First-principles data

crystal  space group  case  theory  remark  result
tetragonal SiS2  I-42d  +1.12% shear strain between [110] and [001]  r2SCAN meta-GGA  -  lowest optical phonon at the zone centre (negative if imaginary) 124.1 cm⁻¹; mean electronic relative permittivity 4.848; long-wavelength refractive index (mean over directions) 2.202
cubic NaAgTe  F-43m, cubic  -  SevenNet-0 (machine-learned potential)  without LO-TO splitting  highest zone-center phonon 151 cm-1
rhombohedral CsBiSeTe  R3m, rhombohedral  -  DFT-LDA  -  calculated band gap 1.08 eV
Pt2CuGa  Pmmm  -  r2SCAN+SOC  -  formation energy -0.45 eV/atom
Ag2HgSnSeS3  Cm  -  PET-OMAD-S+D3(BJ) (machine-learned potential)  -  shear modulus (Hill average) 12.30 GPa; Young's modulus (Hill average) 34.00 GPa; highest zone-centre vibration of the computed cell 336.8 cm⁻¹; energy of mixing from Ag2HgSnS4 and Ag2HgSnSe4 in the I-42m structure -0.196 meV/atom; Poisson's ratio (Hill average) 0.382; longitudinal speed of sound in a polycrystal 3.227 km/s
rhombohedral Hf5Ga2C3  R-3m, rhombohedral  at 12 GPa  r2SCAN meta-GGA  -  lowest optical phonon at the zone centre (negative if imaginary) 54.82 cm⁻¹
trigonal In4AsSb3  P3m1, trigonal  -  PET-OMat-S (machine-learned potential)  -  formation energy -0.13 eV/atom
VMnCd  I4mm  -  HSE06 hybrid DFT  -  volume 14.5 Å³/atom
orthorhombic TaNbAu8  Cmmm, orthorhombic  -  DFT (PBEsol)  without LO-TO splitting  highest zone-center phonon 208 cm-1
hexagonal TiPdSi  P-62m, hexagonal  -  r2SCAN meta-GGA  -  volume 14.8 Å³/atom
orthorhombic BaSr5Si2O10  Fmm2, orthorhombic  -  DFT-LDA  doubtful  hole mass (harmonic mean over directions) 1.208 m_e
trigonal WSSe  P-3m1, trigonal  -  GFN1-xTB (tight binding)  -  volume 17.9 Å³/atom